RPBE//rev-vdW-DF2 gives CHCCHCC(a) → CCCHCC(a) + H(a) on CoAl(110)-Al/Co a forward activation barrier from the adsorbed reactant of 1.09 eV.